Calculated properties

formula	symmetry	case	functional	near-Fermi-level density of states (DOS, window half-width ≈ 0.2 eV) [states/eV per atom]
zirconium mononitride (10-10) surface	P63/mmc	11.0 Å thin film	PBE	0.394